First-principles data

Al(N(CH3)2)Cl2 fragment on the aluminum-terminated NiAl(100) surface
functional: rev-vdW-DF2
shortest bond from adsorbate Al to surface Al: 2.51 Å
shortest bond from adsorbate N to surface Al: 2.03 Å
shortest bond from adsorbate Cl to surface Al: 2.35 Å
Al-N bond length within the adsorbate: 2.00 Å
C-N bond length within the adsorbate: 1.49 Å
longest Al-Cl bond length within the adsorbate: 2.38 Å

AlHCp adsorbed on Al-terminated Ni2Al3(10-11)
functional: rev-vdW-DF2
shortest bond from adsorbate Al to surface Al: 2.60 Å
shortest bond from adsorbate C to surface Al: 2.06 Å
shortest bond from adsorbate H to surface Al: 1.75 Å
longest C-C bond length within the adsorbate: 1.56 Å
Al-C bond length within the adsorbate: 2.00 Å
Al-H bond length within the adsorbate: 1.81 Å

AlH(CH3) adsorbed on Al-terminated θ-CuAl2(001) precovered with 2.2 Me-amd per nm², 1.83 nm² cell, Me-amd: N,N'-dimethylacetamidinate
functional: rev-vdW-DF2
remark: the layer has a lower arrangement that the search missed
shortest bond from adsorbate Al to surface Al: 2.59 Å
shortest bond from adsorbate H to surface Al: 1.76 Å
Al-C bond length within the adsorbate: 2.00 Å
C-H bond length within the adsorbate: 1.10 Å
Al-H bond length within the adsorbate: 1.76 Å

Al(N(CH3)2) adsorbed on Al/Rh-terminated RhAl(110) precovered with 11.9 Al per nm², slab area 1.01 × 10⁻¹⁴ cm² per cell
functional: rev-vdW-DF2
shortest bond from adsorbate Al to surface Al: 2.67 Å
shortest bond from adsorbate N to surface Al: 2.07 Å
Al-N bond length within the adsorbate: 2.02 Å
C-N bond length within the adsorbate: 1.48 Å

AlH2 adsorbed on Al/Cu-terminated η2-CuAl(001) (axes b < c < a)
functional: rev-vdW-DF2
shortest bond from adsorbate Al to surface Al: 2.57 Å
shortest bond from adsorbate Al to surface Cu: 2.70 Å
shortest bond from adsorbate H to surface Al: 1.76 Å
longest Al-H bond length within the adsorbate: 1.74 Å

Al(C2H5) adsorbed on Al-terminated Al3Ti(110) precovered with 10.7 C per nm², slab area 1.4 × 10⁻¹⁴ cm² per cell
functional: rev-vdW-DF2
remark: the surface itself rearranges; the layer has a lower arrangement that the search missed; may include a further rebuilding of the surface
shortest bond from adsorbate Al to surface Al: 2.59 Å
shortest bond from adsorbate Al to surface Ti: 2.76 Å
Al-C bond length within the adsorbate: 1.97 Å
longest C-H bond length within the adsorbate: 1.11 Å
C-C bond length within the adsorbate: 1.54 Å